RuPSe [P21/c], (001)-plane biaxial strain: +1.5% / BLYP / E(ε) − E(0): 7.580 meV per atom / half-trace of the in-plane stress tensor (compression negative): 4.301 GPa
Cs2ZnF5 (cesium zinc fluoride) [P4/mmm], (001)-plane biaxial strain: -2% / DFT-HSE06 / E(ε) − E(0): 1.571 meV per atom / half-trace of the in-plane stress tensor (compression negative): -0.661 GPa
AuCuAl2Se4 (gold copper aluminum selenide) [I-4], sheared by +3.38% between the [100] and [001] axes / DFT-PBEsol / E(ε) − E(0): 2.055 meV per atom / τ: 0.894 GPa
ordered BaS0.25Se0.75 [Cmmm], (100)-plane biaxial strain: -2.4% / PET-OMAD-S+D3(BJ) (machine-learned potential) / E(ε) − E(0): 10.20 meV per atom / half-trace of the in-plane stress tensor (compression negative): -2.137 GPa
SrZnC2O6 [R-3], +0.75% biaxial strain in the (10-10) plane / BEEF-vdW / E(ε) − E(0): 0.311 meV per atom / half-trace of the in-plane stress tensor (compression negative): 0.804 GPa
monoclinic AlNbO4, uniaxial strain ε = +1.5% along [010] / SevenNet-l3i5 (machine-learned potential) / E(ε) − E(0): 1.938 meV per atom / uniaxial stress (tension positive): 3.384 GPa
ordered Sc0.5In0.25Ga0.25N [P3m1], +1.6% axial strain along [0001] at fixed cross-section / DFT-r2SCAN / E(ε) − E(0): 1.834 meV per atom / uniaxial stress (tension positive): 2.989 GPa
ordered Hg0.5Cd0.5Se0.75Te0.25 [Pm], +1.5% biaxial strain in (100), no Poisson relaxation / DFT-PBEsol / E(ε) − E(0): 4.420 meV per atom / half-trace of the in-plane stress tensor (compression negative): 1.528 GPa
double perovskite Sr2AlTaO6 [Fm-3m], +2.4% axial strain along [001] at fixed cross-section / PET-OMat-S (machine-learned potential) / E(ε) − E(0): 5.634 meV per atom / uniaxial stress (tension positive): 5.902 GPa
intermetallic CoPt4Ni [P4/mmm], uniaxial strain ε = +0.75% along [100] / EAM (force field) / E(ε) − E(0): 0.439 meV per atom / uniaxial stress (tension positive): 1.359 GPa
wurtzite CdSe [P63mc], +2% biaxial strain in the (10-10) plane, other dimensions held / PET-OMat-S (machine-learned potential) / E(ε) − E(0): 7.104 meV per atom / half-trace of the in-plane stress tensor (compression negative): 1.802 GPa
BaSe2S [P-421m], -1% uniaxial strain along [100] / DFT-PBEsol / E(ε) − E(0): 0.271 meV per atom / uniaxial stress (tension positive): -0.318 GPa
PbCO2Cl [C2/m], +2% biaxial strain in the (010) plane / DFT-r2SCAN / E(ε) − E(0): 2.704 meV per atom / half-trace of the in-plane stress tensor (compression negative): 1.186 GPa
ordered Ga0.8Al0.2P0.2As0.8 [R3m], (0001)-plane biaxial strain: -1.5% / DFT-r2SCAN / E(ε) − E(0): 5.748 meV per atom / half-trace of the in-plane stress tensor (compression negative): -2.827 GPa
ZnSiAs2 [R3m], (11-20)-plane biaxial strain: +2% / HSE12 / E(ε) − E(0): 7.296 meV per atom / half-trace of the in-plane stress tensor (compression negative): 2.608 GPa
BaZnO2 (barium zinc oxide) [Cmcm], (010)-plane biaxial strain: +2% / DFT-r2SCAN / E(ε) − E(0): 6.613 meV per atom / half-trace of the in-plane stress tensor (compression negative): 3.326 GPa
Ti2VMoN2 (titanium vanadium molybdenum nitride) [Imm2], uniaxial strain ε = -3% along [001] / MACE-MPA-0 (machine-learned potential) / E(ε) − E(0): 3.555 meV per atom / uniaxial stress (tension positive): -3.005 GPa
MgPbSn4Se6 (magnesium lead tin selenide) [P2/m], sheared by +1.2% between the [001] and [010] axes / HISS / E(ε) − E(0): 0.537 meV per atom / τ: 0.528 GPa
InBN2 [P-4m2], +3% axial strain along [001] at fixed cross-section / DFT-PBEsol / E(ε) − E(0): 11.13 meV per atom / uniaxial stress (tension positive): 12.36 GPa
Ba2BiSbO6 [C2/m], +1% uniaxial strain along [100] / DFT-PBEsol / E(ε) − E(0): 0.768 meV per atom / uniaxial stress (tension positive): 1.578 GPa
Sc2O2Se [P-3m1], uniaxial strain ε = -1% along [0001] / MS-PBEl / E(ε) − E(0): 0.975 meV per atom / uniaxial stress (tension positive): -1.892 GPa
Rb2KTeH [P4/mmm], uniaxial strain ε = +2% along [100] / DFT-r2SCAN / E(ε) − E(0): 1.309 meV per atom / uniaxial stress (tension positive): 0.615 GPa
wurtzite AlSb [P63mc], +1.5% biaxial strain in (0001), no Poisson relaxation / PBEsol+D3 / E(ε) − E(0): 4.943 meV per atom / half-trace of the in-plane stress tensor (compression negative): 1.954 GPa
alpha-ZnP2 [P43212], sheared by +3% between the [001] and [100] axes / DFT-r2SCAN / E(ε) − E(0): 2.716 meV per atom / τ: 1.469 GPa
Rb2BiSbO4 [C2], +3% axial strain along [100] at fixed cross-section / DFT-PBEsol / E(ε) − E(0): 2.623 meV per atom / uniaxial stress (tension positive): 1.292 GPa
ordered Mg0.25Hg0.5Zn0.25Se [R3m], uniaxial strain ε = +2.4% along [0001] / rVV10 / E(ε) − E(0): 2.806 meV per atom / uniaxial stress (tension positive): 1.345 GPa
zinc-blende InSb [F-43m], +1.2% uniaxial strain along [110] / DFT (LDA) / E(ε) − E(0): 0.777 meV per atom / uniaxial stress (tension positive): 0.676 GPa
NiWO4 [P2/c], +1.5% biaxial strain in the (100) plane / SevenNet-l3i5 (machine-learned potential) (remark: not the ground state) / E(ε) − E(0): 3.473 meV per atom / half-trace of the in-plane stress tensor (compression negative): 3.299 GPa
intermetallic WMo2Cr [F-43m], (001)-plane biaxial strain: -0.75% / DFT-HSE06 / E(ε) − E(0): 2.486 meV per atom / half-trace of the in-plane stress tensor (compression negative): -4.197 GPa
InGa3AsBi3 [Amm2], +1% biaxial strain in the (001) plane / DFT-PBEsol / E(ε) − E(0): 1.131 meV per atom / half-trace of the in-plane stress tensor (compression negative): 0.537 GPa
LiAgGa2Te4 [I-4], +1.2% uniaxial strain along [110] / PET-OMat-S (machine-learned potential) / E(ε) − E(0): 0.555 meV per atom / uniaxial stress (tension positive): 0.464 GPa
Ga2S2Te [I41md], +1.5% uniaxial strain along [100] / WC / E(ε) − E(0): 0.789 meV per atom / uniaxial stress (tension positive): 0.762 GPa